Simulation summary

With r²SCAN on HSE06 geometries, we obtain for F at an interstitial site next to Cd on the Ga site in wurtzite GaN (space group No. 186) (charge -1, spin 1/2, about C1 symmetry, nucleus: Ga with 4 N at 1.94 to 1.96 Å, 1.96 Å from the atom with the most spin) (remark: the isotropic part lacks core polarization; in a test radical the isotropic part was over 25% off the all-electron value) an isotropic ⁶⁹Ga hyperfine coupling a of -85.9 MHz and an axial ⁶⁹Ga hyperfine coupling b (A∥ = a + 2b) of -2.28 MHz.